Computed values

AgAu7CuSn2 [Cm] (-0.75% uniaxial strain along [100]) was studied in r2SCAN, where its lattice parameter a equals 14.53 Å, its unit-cell edge length b equals 4.386 Å, its c-axis lattice parameter equals 6.468 Å, its volumetric mass density equals 14.41 g/cm^3, its mean nearest-neighbour distance equals 2.730 Å and its min. Ag–1NN distance equals 2.799 Å.